## Ca2Rh3O7 [C2/m], double counting: following, kelvin: 600
PBEsol+DMFT at 600 K results
proportion of states on the magnetic ions at the poorer edge of the DMFT band gap, defined as 0 if the gap is absent or set by a broad band: 46 %

## cubic FeH3 [Pm-3m]
PBEsol+DMFT at 600 K with a fixed double counting results
proportion of states on the magnetic ions at the poorer edge of the DMFT band gap, defined as 0 if the gap is absent or set by a broad band: 0.0 %